Computed values

Calculations on Sc₂PtGe in Amm2, No. 38 with DFT-r2SCAN yield a compression modulus of 115 GPa. With r²SCAN+rVV10, we obtain for InAl7Sb8 in F-43m a compression modulus of 56 GPa. With r²SCAN+U, we obtain for Ca₂FePtO₆ in P2₁/c, No. 14 a compression modulus of 172 GPa. Calculations on Ba₂Pb₃O₈ in C2/m, No. 12 with DFT-r2SCAN yield a compression modulus of 87 GPa. With r²SCAN+U, we obtain for Sr2CrNbO6 in P63/mmc a compression modulus of 159 GPa. Calculations on BaSnGe₃O₉ in P-6c2, No. 188 with DFT-r2SCAN yield a compression modulus of 103 GPa. With r²SCAN+rVV10, we obtain for Gd4O4Se3 in Amm2 a compression modulus of 96 GPa. Calculations on KNbAs2O8 in P21/c with DFT-r2SCAN yield a compression modulus of 26 GPa.